{"formula": "Mn2FeAl3", "sg": "P4/mmm", "xc": "r2SCAN, for the best-conducting or the mean polarisation", "remark": "above a zero of ε1 at 3.00 eV that is too damped to count", "first plasmon energy Ep (best-conducting or mean polarisation) [eV]": 18.05}
{"formula": "chalcopyrite LiInTe2", "sg": "I-42d", "observed": "band gap 1.46 eV (chalcopyrite), density 4.87 g/cm³ (tetragonal)", "xc": "HSE06", "theoretical minimum direct energy gap [eV]": 2.29, "crystallographic density Dx [g/cm^3]": 4.72, "energy above the convex hull of competing phases [meV atom⁻¹]": -44}